First-principles data

We ran RPBE on rhombohedral lithium metatantalate (LiTaO3) [R3c, no. 161] (LiNbO3-type structure, in tension along [0001], other stresses relaxed) (remark: not checked against measurements; in r2SCAN an instability sets in before the peak) and found that its engineering strain at the peak of the tensile stress–strain curve is 17.5 %.